Calculated properties

[r2SCAN] Ho(SeO₃)Cl (Pnma, No. 62): wavenumber of the most intense infrared band = 654 cm^-1, integrated molar absorption coefficient of the strongest IR band = 1008 km/mol, sum of IR intensities = 3495 km/mol, highest polar longitudinal optical phonon frequency = 910 cm^-1
[r2SCAN+rVV10 and r2SCAN] Ge₃SeS₂ (P2₁/m, No. 11): wavenumber of the most intense infrared band = 224 cm^-1, integrated molar absorption coefficient of the strongest IR band = 666 km/mol, sum of IR intensities = 3107 km/mol, highest polar longitudinal optical phonon frequency = 317 cm^-1
[r2SCAN+rVV10 and r2SCAN] ScSb₃Te₆ (R-3m, No. 166): wavenumber of the most intense infrared band = 79 cm^-1, integrated molar absorption coefficient of the strongest IR band = 1231 km/mol, sum of IR intensities = 5026 km/mol, highest polar longitudinal optical phonon frequency = 205 cm^-1
[r2SCAN] Ba₃GaN₃ (P6₃/m, No. 176): wavenumber of the most intense infrared band = 361 cm^-1, integrated molar absorption coefficient of the strongest IR band = 2879 km/mol, sum of IR intensities = 6591 km/mol, highest polar longitudinal optical phonon frequency = 583 cm^-1
[r2SCAN+rVV10 and r2SCAN] α-Bi2O2(SeO3) (Aem2): wavenumber of the most intense infrared band = 649 cm^-1, integrated molar absorption coefficient of the strongest IR band = 1138 km/mol, sum of IR intensities = 7158 km/mol, highest polar longitudinal optical phonon frequency = 820 cm^-1
[r2SCAN+rVV10 and PBEsol+U] MnGa₂TeSe₃ (P1, No. 1): wavenumber of the most intense infrared band = 231 cm^-1, integrated molar absorption coefficient of the strongest IR band = 238 km/mol, sum of IR intensities = 1296 km/mol, highest polar longitudinal optical phonon frequency = 264 cm^-1
[PBEsol+U] spinel nickel germanate: wavenumber of the most intense infrared band = 638 cm^-1, integrated molar absorption coefficient of the strongest IR band = 2043 km/mol, sum of IR intensities = 4021 km/mol, highest polar longitudinal optical phonon frequency = 741 cm^-1
[r2SCAN and HSE06] LiUN₂ (I4₁/amd, No. 141): wavenumber of the most intense infrared band = 455 cm^-1, integrated molar absorption coefficient of the strongest IR band = 4785 km/mol, sum of IR intensities = 8206 km/mol, highest polar longitudinal optical phonon frequency = 747 cm^-1
[r2SCAN] YBi₂O₄Br (P4/mmm, No. 123): wavenumber of the most intense infrared band = 277 cm^-1, integrated molar absorption coefficient of the strongest IR band = 4524 km/mol, sum of IR intensities = 7185 km/mol, highest polar longitudinal optical phonon frequency = 542 cm^-1
[r2SCAN+rVV10 and r2SCAN] HgCdTe₂ (Pbcn, No. 60): wavenumber of the most intense infrared band = 119 cm^-1, integrated molar absorption coefficient of the strongest IR band = 81.0 km/mol, sum of IR intensities = 361 km/mol, highest polar longitudinal optical phonon frequency = 197 cm^-1
[r2SCAN] Cs₂GeP₄O₁₃ (P-1, No. 2): wavenumber of the most intense infrared band = 908 cm^-1, integrated molar absorption coefficient of the strongest IR band = 1909 km/mol, sum of IR intensities = 12842 km/mol, highest polar longitudinal optical phonon frequency = 1327 cm^-1
[r2SCAN] RbAuF₄ (rubidium tetrafluoroaurate) (I4/mcm, No. 140): wavenumber of the most intense infrared band = 583 cm^-1, integrated molar absorption coefficient of the strongest IR band = 321 km/mol, sum of IR intensities = 759 km/mol, highest polar longitudinal optical phonon frequency = 632 cm^-1
[r2SCAN] HgBeS2 (Pmn21): wavenumber of the most intense infrared band = 529 cm^-1, integrated molar absorption coefficient of the strongest IR band = 662 km/mol, sum of IR intensities = 2159 km/mol, highest polar longitudinal optical phonon frequency = 590 cm^-1
[r2SCAN and HSE06] Gd(SO4)Cl (P21/c): wavenumber of the most intense infrared band = 1243 cm^-1, integrated molar absorption coefficient of the strongest IR band = 1367 km/mol, sum of IR intensities = 5281 km/mol, highest polar longitudinal optical phonon frequency = 1330 cm^-1
[r2SCAN+rVV10 and r2SCAN] GaS (gallium(II) sulfide) (P-6m2, No. 187): wavenumber of the most intense infrared band = 295 cm^-1, integrated molar absorption coefficient of the strongest IR band = 427 km/mol, sum of IR intensities = 496 km/mol, highest polar longitudinal optical phonon frequency = 359 cm^-1
[r2SCAN] BaSiO₃ (barium metasilicate) (C2/c, No. 15): wavenumber of the most intense infrared band = 1024 cm^-1, integrated molar absorption coefficient of the strongest IR band = 885 km/mol, sum of IR intensities = 3085 km/mol, highest polar longitudinal optical phonon frequency = 1118 cm^-1
[r2SCAN] BaCuSi₂P₃ (P2₁/m, No. 11): wavenumber of the most intense infrared band = 474 cm^-1, integrated molar absorption coefficient of the strongest IR band = 871 km/mol, sum of IR intensities = 2588 km/mol, highest polar longitudinal optical phonon frequency = 503 cm^-1
[r2SCAN] SrCa₂AsN (P4/mmm, No. 123): wavenumber of the most intense infrared band = 327 cm^-1, integrated molar absorption coefficient of the strongest IR band = 2593 km/mol, sum of IR intensities = 5220 km/mol, highest polar longitudinal optical phonon frequency = 443 cm^-1
[r2SCAN and PBEsol+U] ZnMnSe2 (P3m1): wavenumber of the most intense infrared band = 223 cm^-1, integrated molar absorption coefficient of the strongest IR band = 221 km/mol, sum of IR intensities = 670 km/mol, highest polar longitudinal optical phonon frequency = 251 cm^-1
[r2SCAN+rVV10 and r2SCAN] LiHSO₄ (lithium hydrogen sulfate) (P2₁/c, No. 14): wavenumber of the most intense infrared band = 2962 cm^-1, integrated molar absorption coefficient of the strongest IR band = 2004 km/mol, sum of IR intensities = 6274 km/mol, highest polar longitudinal optical phonon frequency = 3068 cm^-1
[r2SCAN+U and HSE06] inverse weberite ZnFeF₅·2H₂O: wavenumber of the most intense infrared band = 3629 cm^-1, integrated molar absorption coefficient of the strongest IR band = 1912 km/mol, sum of IR intensities = 6870 km/mol, highest polar longitudinal optical phonon frequency = 3673 cm^-1
[r2SCAN] NaAlH₄ (sodium alanate) (I4₁/a, No. 88): wavenumber of the most intense infrared band = 1720 cm^-1, integrated molar absorption coefficient of the strongest IR band = 1893 km/mol, sum of IR intensities = 7010 km/mol, highest polar longitudinal optical phonon frequency = 1795 cm^-1
[r2SCAN+rVV10 and r2SCAN] PtTe₂F (C2/m, No. 12): wavenumber of the most intense infrared band = 343 cm^-1, integrated molar absorption coefficient of the strongest IR band = 1288 km/mol, sum of IR intensities = 1724 km/mol, highest polar longitudinal optical phonon frequency = 420 cm^-1
[r2SCAN+U and HSE06] MnWO₄ (manganese tungstate) (P2/c, No. 13): wavenumber of the most intense infrared band = 546 cm^-1, integrated molar absorption coefficient of the strongest IR band = 1420 km/mol, sum of IR intensities = 5847 km/mol, highest polar longitudinal optical phonon frequency = 887 cm^-1
[r2SCAN] LaAgW₂O₈ (silver lanthanum tungstate) (P-1, No. 2): wavenumber of the most intense infrared band = 566 cm^-1, integrated molar absorption coefficient of the strongest IR band = 2676 km/mol, sum of IR intensities = 11068 km/mol, highest polar longitudinal optical phonon frequency = 917 cm^-1
[r2SCAN and HSE06] Ba2CuIrO6 (I4/m): wavenumber of the most intense infrared band = 568 cm^-1, integrated molar absorption coefficient of the strongest IR band = 4368 km/mol, sum of IR intensities = 11107 km/mol, highest polar longitudinal optical phonon frequency = 709 cm^-1
[r2SCAN] ZnInON (Pmc21): wavenumber of the most intense infrared band = 386 cm^-1, integrated molar absorption coefficient of the strongest IR band = 655 km/mol, sum of IR intensities = 2904 km/mol, highest polar longitudinal optical phonon frequency = 667 cm^-1
[r2SCAN+rVV10 and r2SCAN] Cd₄Se₃S (Pmn2₁, No. 31): wavenumber of the most intense infrared band = 167 cm^-1, integrated molar absorption coefficient of the strongest IR band = 340 km/mol, sum of IR intensities = 1530 km/mol, highest polar longitudinal optical phonon frequency = 285 cm^-1
[r2SCAN] SrAlSiN₃ (P2₁, No. 4): wavenumber of the most intense infrared band = 719 cm^-1, integrated molar absorption coefficient of the strongest IR band = 845 km/mol, sum of IR intensities = 6849 km/mol, highest polar longitudinal optical phonon frequency = 1047 cm^-1
[r2SCAN+rVV10 and r2SCAN] Sr₄As₂O (I4/mmm, No. 139): wavenumber of the most intense infrared band = 367 cm^-1, integrated molar absorption coefficient of the strongest IR band = 1301 km/mol, sum of IR intensities = 3233 km/mol, highest polar longitudinal optical phonon frequency = 404 cm^-1
[r2SCAN] MgAlON (Pca2₁, No. 29): wavenumber of the most intense infrared band = 706 cm^-1, integrated molar absorption coefficient of the strongest IR band = 557 km/mol, sum of IR intensities = 3081 km/mol, highest polar longitudinal optical phonon frequency = 879 cm^-1
[r2SCAN and PBEsol+U] Ba₂YbBiO₆ (R-3, No. 148): wavenumber of the most intense infrared band = 550 cm^-1, integrated molar absorption coefficient of the strongest IR band = 2189 km/mol, sum of IR intensities = 8227 km/mol, highest polar longitudinal optical phonon frequency = 634 cm^-1